- InZnLa₂ [P4/mmm, tetragonal]: rev-vdW-DF2 DOS near E_F (about ±0.2 eV) 0.925 states/eV per atom, mean magnitude of the group velocity on the Fermi surface 2.838 10⁵ m/s
- Ni₇Co₂, slab cut parallel to the (112̄0) plane, t_film ≈ 8 Å, surface ∥ parent {211}_cubic: optB88-vdW DOS near E_F (about ±0.2 eV) 1.323 states/eV per atom, spin polarization around the Fermi energy -73.72 %, maximum atom-resolved spin moment 1.749 μ_B
- NbFe2In [Fm-3m], (110) surface, 8.6 Å film: GGA-PBEsol DOS near E_F (about ±0.2 eV) 0.962 states/eV per atom, spin polarization around the Fermi energy -49.43 %, maximum atom-resolved spin moment 1.958 μ_B
- TaHf₂Ge₆ [C222, orthorhombic], (001) slab, slab thickness = 20.7 Å: HSE03 DOS near E_F (about ±0.2 eV) 0.329 states/eV per atom
- gamma-Ni₃Mo: AM05 DOS near E_F (about ±0.2 eV) 0.806 states/eV per atom
- Sn₄AuPt₂ [R3̄m, rhombohedral]: GGA-PBEsol DOS near E_F (about ±0.2 eV) 0.321 states/eV per atom, Voigt–Reuss–Hill shear modulus 28.94 GPa, E_VRH 79.74 GPa, C11 145.5 GPa, C12 96.48 GPa, C13 73.35 GPa
- Fe₆Ge₂P [P6̄2m, hexagonal], (101̄0) slab, slab thickness = 16.4 Å: HSE06 DOS near E_F (about ±0.2 eV) 0.296 states/eV per atom, spin polarization around the Fermi energy 8.27 %, maximum atom-resolved spin moment 3.099 μ_B
- W₄VTa [P4/mmm, tetragonal], (110) slab, slab thickness = 8.9 Å: HSE06 DOS near E_F (about ±0.2 eV) 0.517 states/eV per atom
- GdCuGe [P63/mmc]: HSE06 DOS near E_F (about ±0.2 eV) 0.179 states/eV per atom, spin polarization around the Fermi energy 61.56 %, maximum atom-resolved spin moment 7.106 μ_B
- NbHf₃C₂Si₂ [P3m1, trigonal]: HSE06 DOS near E_F (about ±0.2 eV) 0.392 states/eV per atom
- dicobalt germanide (Co₂Ge), slab cut parallel to the (100) plane, slab thickness of about 7 Å: HSE06 DOS near E_F (about ±0.2 eV) 0.180 states/eV per atom, spin polarization around the Fermi energy 57.76 %, maximum atom-resolved spin moment 1.970 μ_B
- Pd₄Pt₄Fe [I4/mmm, tetragonal]: MS1 DOS near E_F (about ±0.2 eV) 0.955 states/eV per atom, spin polarization around the Fermi energy -6.61 %, maximum atom-resolved spin moment 3.503 μ_B
- RuW₄Ta₅, slab cut parallel to the (110) plane, ~9 Å thick, outermost Ru replaced by Cu: r²SCAN DOS near E_F (about ±0.2 eV) 0.731 states/eV per atom
- W₂Nb₅ [I4/mmm, tetragonal]: r²SCAN DOS near E_F (about ±0.2 eV) 0.931 states/eV per atom
- AlB2-type MgB2 [P6/mmm], (10-11) surface, 8.5 Å film: HSEsol DOS near E_F (about ±0.2 eV) 0.199 states/eV per atom
- CuNiLaSi₂ [I4̄m2, tetragonal], (100) slab, slab thickness = 8.2 Å: AM05 DOS near E_F (about ±0.2 eV) 0.750 states/eV per atom